DFT results

compound, method, remark, result
inverse perovskite Ti3AlN (100)/tetragonal AlInAs2 (001) [zincblende (100)], r²SCAN+rVV10, this method failed a lab check: work of separation, work of separation W_sep 1.94 J/m²
Fm-3m PtSn2(111) on P4mm BaTiO3(210), r²SCAN+rVV10, this method failed a lab check: work of separation, work of separation W_sep 0.880 J/m²
rock-salt niobium nitride (100)/tetragonal strontium hydride chloride (001), r²SCAN+rVV10, this method failed a lab check: work of separation, work of separation W_sep 0.379 J/m²
cubic YZn (110)/cubic BaNbO3 (110), r²SCAN+rVV10, -, work of separation W_sep 1.74 J/m²; minimum distance across the interface d_min 2.11 Å; work function of YZn minus that of BaNbO3 0.696 eV
rhombohedral antimony (0001)/tetragonal tin monoxide (001), r²SCAN+rVV10, this method failed a lab check: work of separation, work of separation W_sep 0.339 J/m²
zinc (0001) on top of dimolybdenum carbide (111) (ζ-Fe2N type), r²SCAN+rVV10, -, work of separation W_sep 2.53 J/m²; work of adhesion W_ad (at most 2γ_metal) 1.15 J/m²; θ_c 0 °; vertical distance across the interface 1.49 Å
hexagonal gallium nitride (10-10)/orthorhombic beryllium silicon nitride (010), r²SCAN+rVV10, -, work of separation W_sep 2.48 J/m²; minimum distance across the interface d_min 1.81 Å; dipole potential step across the interface -0.486 eV
3C-Ag (111)/palmierite-type barium orthovanadate (0001), r²SCAN+rVV10, this method failed a lab check: work of separation, work of separation W_sep 0.440 J/m²
cubic Cu3Au (100)/cubic strontium oxide (100), r²SCAN+rVV10, this method failed a lab check: work of separation, work of separation W_sep 0.971 J/m²
cubic Laves phase MgCu2 (110)/CrB-type nickel monoboride (110), r²SCAN+rVV10, -, work of separation W_sep 3.67 J/m²; minimum distance across the interface d_min 2.03 Å; work function of MgCu2 minus that of NiB -0.645 eV
double-layer GeAs, r²SCAN+rVV10, -, ideal work of separation 0.296 J/m²; in-plane interlayer spring constant per unit area (k_∥) 30.0 GPa/nm; vertical gap between the layers' outermost atomic centres 1.87 Å
hexagonal molybdenum phosphide (0001)/hexagonal hafnium (0001), r²SCAN+rVV10, -, work of separation W_sep 5.92 J/m²; minimum distance across the interface d_min 2.63 Å; work function of MoP minus that of Hf 1.32 eV
hexagonal LaGa2 (0001)/body-centered cubic tungsten (110), r²SCAN+rVV10, -, work of separation W_sep 3.72 J/m²; minimum distance across the interface d_min 2.64 Å; work function of LaGa2 minus that of W -0.738 eV
cubic cadmium selenide (110)/B3 beryllium telluride (100), r²SCAN+rVV10, -, work of separation W_sep 0.491 J/m²; minimum distance across the interface d_min 2.13 Å; dipole potential step across the interface -0.350 eV
"body-centered cubic lithium (100)/A15 tungsten (110), fit 4", r²SCAN+rVV10, -, work of separation W_sep 2.56 J/m²; minimum distance across the interface d_min 2.65 Å; work function of Li minus that of W -1.63 eV
face-centered cubic gold (110)/monoclinic AlWO4 (20-1), r²SCAN+rVV10, this method failed a lab check: work of separation, work of separation W_sep 0.827 J/m²
pyrochlore bismuth ruthenate (100)/tetragonal calcium hydride chloride (001), r²SCAN+rVV10, this method failed a lab check: work of separation, work of separation W_sep 0.245 J/m²
trigonal BaMg2P2 (0001)/cubic gallium phosphide (110), r²SCAN+rVV10, -, work of separation W_sep 0.864 J/m²; minimum distance across the interface d_min 2.44 Å; dipole potential step across the interface -1.64 eV
orthorhombic scandium monosilicide (111)/H-phase Ti2AlN (0001), r²SCAN+rVV10, -, work of separation W_sep 3.66 J/m²; minimum distance across the interface d_min 2.53 Å; work function of ScSi minus that of Ti2AlN -0.756 eV
hexagonal silicon nitride (0001)/rhombohedral bismuth telluride (0001), r²SCAN+rVV10, -, work of separation W_sep 0.864 J/m²; minimum distance across the interface d_min 2.65 Å; dipole potential step across the interface 1.67 eV
Fm-3m BaF2(110) on F-43m InAs(110), r²SCAN+rVV10, -, work of separation W_sep 0.627 J/m²; minimum distance across the interface d_min 2.25 Å; dipole potential step across the interface -2.16 eV
R-3m AgInO2(01-12) on P63/mmc BN(0001), r²SCAN+rVV10, -, work of separation W_sep 0.456 J/m²; minimum distance across the interface d_min 1.58 Å; dipole potential step across the interface -0.0382 eV
tetragonal VNi3 (001)/tetragonal barium titanate (100), r²SCAN+rVV10, this method failed a lab check: work of separation, work of separation W_sep 2.65 J/m²
ruthenium (0001) on top of MoN-ended molybdenum mononitride (11−20) (δ-MoN type), r²SCAN+rVV10, -, work of separation W_sep 4.41 J/m²; work of adhesion W_ad (at most 2γ_metal) 4.41 J/m²; θ_c 68.9 °; vertical distance across the interface 1.89 Å